First-principles data

[PBEsol] K2Li2HfSe4 (space group C2/m): mean atomic volume = 23.5 A^3/atom
[r2SCAN+rVV10] CrZr2TaC4 (space group Cmmm), neutral chromium-site vacancy, 32 atoms per supercell: D(E) averaged from about 0.4 eV below to about 0.4 eV above EF = 0.227 states/eV per atom, DOS spin polarization near EF = 28.58 %, total spin moment per cell = 5.154 Bohr magnetons, largest atomic spin magnetic moment = 2.406 Bohr magnetons